With r²SCAN+rVV10, we obtain for an unsupported 8-cation-layer HfO2 (011) slab cleaved from the monoclinic P21/c phase (after adsorption of 3 H2O per 37 Å² on each of the two surfaces) (remark: not checked against measurements) a surface relaxation of the metal-layer spacing d_1,2 compared with the bulk crystal (first layer outermost, mean of both surfaces) of 4.3 %, a surface relaxation of the metal-layer spacing d_2,3 compared with the bulk crystal (first layer outermost, mean of both surfaces) of -1.5 %, a surface relaxation of the metal-layer spacing d_3,4 compared with the bulk crystal (first layer outermost, mean of both surfaces) of 2.7 % and a surface relaxation of the metal-layer spacing d_4,5 compared with the bulk crystal (first layer outermost, mean of both surfaces) of -0.7 %. Calculations on a freestanding (111)-oriented ZrO2 thin film 5 cation layers thick, cut from the ferroelectric orthorhombic Pca2_1 phase (polarization along c, 1 F⁻ adsorbed on the positive surface and 1 H⁺ on the negative surface per 46 Å² cell) with r²SCAN+rVV10 (remark: not checked against measurements) yield a relative change in interlayer spacing from the bulk value for cation layers 1 and 2 (layer 1 at the positive face of the polarisation) of 0.1 %, a relative change in interlayer spacing from the bulk value for cation layers 2 and 3 (layer 1 at the positive face of the polarisation) of -0.1 %, a relative change in interlayer spacing from the bulk value for cation layers 3 and 4 (layer 1 at the positive face of the polarisation) of 0.1 % and a relative change in interlayer spacing from the bulk value for cation layers 4 and 5 (layer 1 at the positive face of the polarisation) of -0.4 %.